Within r2SCAN, trigonal Sr₇Al₁₃ [#164] is found to have a wavelength of the reflectance dip of 610 nm and a reflectance R(λ_dip) of 53 %.
orthorhombic Y₄Ga₂O₉ [#60] was studied in r2SCAN, where its minimum gallium–oxygen bond distance d_min equals 1.87 Å and its minimum yttrium–oxygen bond distance d_min equals 2.22 Å.
Ba2ZnReO6 [Fm-3m] was studied in r2SCAN, where its depth of the other spin channel's band edge below the valence band maximum equals 2.42 eV and its E_CBM(opposite spin) − E_CBM equals 0.21 eV.
Within r2SCAN, MnAgZn4 [P4/mmm] is found to have a 400–700 nm absorption cross section per volume of a sphere in water in the small-particle limit of 13 μm²/μm³ and a 700–1350 nm absorption cross section per volume of a sphere in water in the small-particle limit of 3.9 μm²/μm³.
orthorhombic RbIn(SeO₃)₂ [#62] was studied in r2SCAN, where its per-atom electron population of the occupied Rb(4p) states equals 6.0, its DOS-weighted average of E − E_VBM over occupied Rb 4p states equals -8.32 eV, its per-atom electron population of the occupied In(5s) states equals 0.5, its DOS-weighted average of E − E_VBM over occupied In 5s states equals -5.52 eV, its per-atom electron population of the occupied In(5p) states equals 0.8 and its DOS-weighted average of E − E_VBM over occupied In 5p states equals -4.12 eV.
CsMnNpCl6 [Imma] was studied in r²SCAN+U, where its absolute value of the spin moment μ_S at the Mn site (SOC included) equals 4.41 Bohr magnetons and its absolute value of the spin moment μ_S at the Np site (SOC included) equals 3.58 Bohr magnetons.
Within r2SCAN, Ti2Mn2C3 [C2/m] is found to have a minimum manganese–carbon bond distance d_min of 1.99 Å and a minimum titanium–carbon bond distance d_min of 2.09 Å.
Within r2SCAN, BaCr2S4 [Pmmn] is found to have an a-axis hole effective mass of 4.9 mₑ, a hole effective mass along the c axis of 6.9 mₑ and a hole mass along the b-axis of 32 mₑ.